First-principles data

* zinc at the Σ5 (310)[001] symmetric tilt grain boundary in bcc molybdenum, energetically preferred interstitial position, 0.78 nm² of boundary area per solute atom: r²SCAN (remark: this method missed its lab check) segregation energy from a substitutional site in bulk Mo (negative if bound) 0.78 eV